Calculated properties

At the r²SCAN+U level, NiMn2F6 in P2/m shows a formation enthalpy of -2.68 eV per atom.